Computed values

| Compound | Space group | Theory | Volume [Å³/atom] |
|---|---|---|---|
| Ce₂EuSi₂S₈ | #9 | r2SCAN | 24.4 |